Calculated properties

crystal; space group; functional; remark; formation energy from the elements [eV per atom]; measured
Lu4Si3GeO14; Pm; DFT (PBEsol); -; -3.08; -
MoNiAl2; Fm-3m; MACE-MPA-0 (machine-learned potential); -; -0.21; -
CdZn3STe3; R3m; MS0; -; -0.48; -
Ti5NbC3; P31m; DFT-LDA; doubtful: it includes the strain energy of another functional's geometry; -0.64; -
InGa2PSb2; Cm; DFT-LDA; -; -0.16; -
YInGaAlAs4; Pm; r2SCAN meta-GGA; -; -0.61; -
NaGaGeBrCl5; P1; DFT-LDA; -; -1.30; -
BaMgAsH; P4/nmm; HSE06 hybrid DFT; -; -0.94; -
Ba2TlNbO6; Fm-3m; SCAN+rVV10; -; -2.71; -
CdMnTe2; Pmm2; r²SCAN+rVV10; not the ground state; -0.52; -
In5Ge; Cmmm; HSE06 hybrid DFT; doubtful: it relaxed to a cell whose proportions differ from the given one's by over 8%; 0.10; -
Ag3NbS4; P-43m; DFT-LDA; doubtful: it includes the strain energy of another functional's geometry; -0.48; -
ordered SnS0.5Se0.5; R-3m; r2SCAN meta-GGA; -; -0.40; -
Mg2NiAg; P4/mmm; DFT (PBEsol); -; -0.16; -
GeMo3C3Sn; Amm2; DFT (PBEsol); -; 0.59; -
MoRu2Al; P4/mmm; SCAN+rVV10; -; -0.47; -
V5Os; Cmmm; RPA@r²SCAN; -; -0.27; -
PdCo3GeSi3; R3; DFT (PBEsol); -; -0.51; -
Ta2Ti2CN; Imm2; r²SCAN+SOC; -; -0.92; -
Sr3InO; Pm-3m; DFT-LDA; -; -1.60; -
BeZnSe2; Pmc21; r²SCAN+D3(BJ)-ATM; doubtful: it includes the strain energy of another functional's geometry; -0.86; -
InGa5Sb6; P3m1; BLYP+D3; doubtful: it includes the strain energy of another functional's geometry; -0.20; -
Be3CdSe2Te2; Fmm2; MACE-MPA-0 (machine-learned potential); -; -0.50; -
Na3AsS4 (sodium tetrathioarsenate); Pmn21; PBEsol+D3(BJ); -; -0.79; -
WO3 (tungstic oxide); Pbcm; DFT (PBEsol); -; -2.21; WO3 (P21/c): formation enthalpy -200.84 kcal/mol (298 K)
ZrSnS4; I-4; DFT (PBEsol); -; -0.74; -
Sn2GeSi; P3m1; DFT-LDA; doubtful: it includes the strain energy of another functional's geometry; 0.12; -
Li6Cl2I3Br; P1; r2SCAN meta-GGA; -; -1.73; -
NbRu3; Pmm2; r2SCAN meta-GGA; -; -0.08; -
Ti3N; R-3c; SevenNet-0 (machine-learned potential); -; -1.03; -
Mg2Ga2Se5; P-3m1; PBEsol+D3(BJ); doubtful: it includes the strain energy of another functional's geometry; -0.85; -
NbTeSe4; C2/c; DFT-LDA; doubtful: it includes the strain energy of another functional's geometry; -0.34; -